DFT results

rock-salt lead monosulfide, Ru<sub>Pb</sub>, sublattice concentration 1/16
functional: sX-LDA
remark: doubtful
calculated largest spacing between adjacent energy levels near the Fermi level: 0.275 eV
measured: undoped PbS (Fm-3m): band gap = 0.41 eV (bulk)

tetragonal Cd<sub>2</sub>SnSe<sub>4</sub> (space group #82), Cr<sub>Sn</sub>, sublattice concentration 1/5
functional: HSE06
calculated largest spacing between adjacent energy levels near the Fermi level: 1.654 eV
calculated E<sub>gap</sub> (HOMO-LUMO): 1.654 eV
net spin magnetic moment per cell: 2 μB
maximum site-projected spin moment: 2.538 μB